Q: What does r2SCAN meta-GGA give for an O atom (bonded to 1 In, 1 Ga and 1 Zn; to 1 In, 2 Ga and 1 Zn without the defect; 1.43 Å from the defect) at an O vacancy (charge +2; the missing O was bonded to 1 In and 2 Ga; nearest metals Ga at 2.1 Å, In at 2.2 Å, Ga at 2.4 Å, Zn at 3.0 Å and Ga at 3.0 Å) in a-InGaZnO4 obtained at a quenching rate of 270 K ps⁻¹ (remark: not checked against measurements; a learned potential made the glass; includes a lasting rearrangement of the glass; without the cell's charged background, about 0.2 eV higher per unit of positive charge; with the core hole its sign may differ)?
A: The O 1s XPS binding energy shift (initial-state approximation) referenced to the mean of all O sites in the defect-free film is -0.12 eV and the initial-state chemical shift of the O 1s XPS binding energy from the same atom's defect-free value is -0.19 eV.